DFT results

Crystal, Symmetry, Theory, Result
InPt₃, "Cmmm, #65", LDA, mean density of states in a window of roughly ±0.2 eV centred on EF 0.534 states/eV per atom; mean magnitude of the group velocity on the Fermi surface 4.368 10⁵ m/s
Ni₂LaSi₂, "I4/mmm, #139", TM, mean density of states in a window of roughly ±0.2 eV centred on EF 0.769 states/eV per atom